Calculations on AlZnY in #194 with vdW-DF-cx (remark: doubtful: the average over energy may be far from the value at the Fermi level itself, and can even change the other way) yield a density of states within about 0.2 eV of the Fermi level of 0.591 states/eV per atom.

Calculations on UH2O4 in Cmce (+3% biaxial strain in the (100) plane) with DSH yield a computed band gap of 6.22 eV.

With PBEsol, we obtain for TlSbF6 in R-3m (started as R-3m) an elastic constant C33 of 33.90 GPa, an elastic constant C44 of 5.01 GPa, a Poisson's ratio (Hill average) of 0.336, a longitudinal speed of sound in a polycrystal of 2.298 km/s, a transverse speed of sound in a polycrystal of 1.141 km/s and an elastic Debye temperature of 149.1 K.

With PBEsol, we obtain for CdAu$_2$GeTe$_4$ in #121 a density of states within about 0.2 eV of the Fermi level of 0.152 states/eV per atom.